With r2SCAN+rVV10, we obtain for wurtzite AlN with La on 33.3% of the cation sites ((0001) film at +1% biaxial strain, one quasi-random Al32La16N48 cell) a V/N_cation of 26.98 Å^3, a c/a axial ratio of 1.570, an internal parameter u averaged over the cell of 0.3867 and a σ∥ (mean in-plane stress, tensile positive) of 2.2 GPa.
Calculations on the polar Pca2₁ phase of Hf0.5Zr0.5O2 with 6.25 cat.% Ti (Hf15Zr15Ti2O64 SQS (one configuration), (001) film strained biaxially by +2%, collective polarization reversal with role reversal of polar and spacer layers) with r2SCAN+rVV10 yield a volume per cation at the transition state of 34.37 Å^3 and a calculated Eg (at the transition state) of 3.5 eV.
With r2SCAN+rVV10, we obtain for AlN (wurtzite), Zn content 8.33% and Si content 8.33% of cation sites ((0001) film biaxially strained by -1%, one Al40Zn4Si4N48 SQS, P reversal in 48 f.u., lowest path found, path unconstrained) a volume per cation at the transition state of 20.83 Å^3, a transition-state c/a ratio of 1.663 and a calculated Eg (at the transition state) of 3.6 eV.
With r2SCAN+rVV10, we obtain for wurtzite AlN doped with 25% Er on the cation sites (σ = 0, Al36Er12N48 SQS (one configuration), homogeneous P reversal, wurtzite → h-BN-like → inverted wurtzite) (remark: 4f levels left out) a volume per cation at the transition state of 22.85 Å^3, a transition-state c/a ratio of 1.290 and a calculated Eg (at the transition state) of 2.1 eV.
Calculations on Ce-doped tetragonal HfO2 (P42/nmc) with 6.25% of the cation sites substituted (coherent with the (001) plane of the polar phase at +2% biaxial strain, in its own most stable orientation, one SQS supercell (Hf30Ce2O64)) with r2SCAN+rVV10 (remark: the tetragonal cell is distorted, and is tetragonal only on average) yield a V/N_cation of 34.93 Å^3 and a σ∥ (mean in-plane stress, tensile positive) of 0.2 GPa.
With r2SCAN+rVV10, we obtain for the antipolar Pbca phase of Hf0.5Zr0.5O2 with 12.5% cation-site Al and 6.25% anion-site F substitution (no applied stress, one SQS realization with cell contents Hf14Zr14Al4O60F4) a V/N_cation of 32.83 Å^3.
With r2SCAN+rVV10, we obtain for sphalerite-structure AlN:(Zn,Ta) with 8.33 at.% Zn and 4.17 at.% Ta relative to all cations (no applied stress, one SQS realization with cell contents Al42Zn4Ta2N48) a V/N_cation of 21.36 Å^3.
With r2SCAN+rVV10, we obtain for sphalerite-structure Al0.75Sc0.25N:(Ca,Hf) with 2.08 at.% Ca and 2.08 at.% Hf relative to all cations (no applied stress, one SQS realization with cell contents Al34Sc12HfCaN48) a V/N_cation of 23.08 Å^3.
With r2SCAN+rVV10, we obtain for wurtzite AlN doped with 8.33% Sc on the cation sites ((0001) layer biaxially strained by -3%, one Al44Sc4N48 quasirandom cell, no configurational averaging) a V/N_cation of 20.46 Å^3, a c/a axial ratio of 1.669, an internal parameter u averaged over the cell of 0.3746 and a σ∥ (mean in-plane stress, tensile positive) of -14.7 GPa.
Calculations on (Ca, Hf)-codoped GaN in the rocksalt structure (25% and 25% of cation sites, respectively) (no applied stress, one SQS realization with cell contents Ga24Ca12Hf12N48) with r2SCAN+rVV10 yield a V/N_cation of 23.45 Å^3.
Calculations on tetragonal (P42/nmc) Hf0.5Zr0.5O2 with Ge on 6.25% of the cation sites (clamped to the polar phase's (001) plane at +2% biaxial strain, in its own lowest orientation, one quasi-random Hf15Zr15Ge2O64 cell) with r2SCAN+rVV10 (remark: the tetragonal cell is distorted, and is tetragonal only on average) yield a V/N_cation of 34.45 Å^3 and a σ∥ (mean in-plane stress, tensile positive) of 4.7 GPa.
With r2SCAN+rVV10, we obtain for wurtzite Al0.75Sc0.25N doped with 16.7% La on the cation sites ((0001) film biaxially strained by 0%, one Al28Sc12La8N48 SQS, P reversal in 48 f.u., lowest path found, path unconstrained) a volume per cation at the transition state of 25.95 Å^3, a transition-state c/a ratio of 1.574 and a calculated Eg (at the transition state) of 2.4 eV.